Calculated properties

monoclinic La<sub>8</sub>Ru<sub>2</sub>C (space group #12); r²SCAN; magnetic polarization J: 0.009 T; spin polarization at E<sub>F</sub>: -22 %
CrRh5Pt2 (space group I4/mmm); r²SCAN; magnetic polarization J: 0.054 T; spin polarization at E<sub>F</sub>: 31 %
rhombohedral Cs<sub>2</sub>AlTe<sub>3</sub>O<sub>12</sub> (space group #166); r²SCAN; magnetic polarization J: 0.045 T; spin polarization at E<sub>F</sub>: -100 %
triclinic RbPuGe<sub>2</sub>Cl<sub>8</sub> (space group #2); r2SCAN+U; magnetic polarization J: 0.15 T